DFT results

| crystal | case | method | average AIM (Bader) charge of Hf [e] | average AIM (Bader) charge of O [e] |
|---|---|---|---|---|
| HfO2, polar orthorhombic phase (Pca21) | on a (011) polar-phase template at -1% epitaxial strain, each phase in its own minimum-energy orientation | r2SCAN+rVV10 | 2.73 | -1.36 |